Computed values

Calculations on Zr3S4 (Cmmm) (-3% biaxial strain in the (100) plane) with PET-OMat-S (machine-learned potential) yield an energy relative to the unstrained structure of 19.12 meV atom⁻¹ and an average in-plane stress (σ<sub>xx</sub> + σ<sub>yy</sub>)/2 (tensile > 0) of -5.417 GPa. Calculations on zinc-blende CdTe (uniaxially strained by +0.5% along [001]) with PET-OMAD-S (machine-learned potential) yield an energy relative to the unstrained structure of 0.080 meV atom⁻¹ and an axial stress under uniaxial loading (tensile positive) of 0.135 GPa.